PET-MAD-S 1.6 (machine-learned potential) gives trigonal VNb2CN2 (space group P3m1) a formation energy per atom of -1.0 eV per atom.

GGA-PBE predicts that orthorhombic TaNbC2 (space group Ama2) has an average volume per atom of 12 Å^3/atom.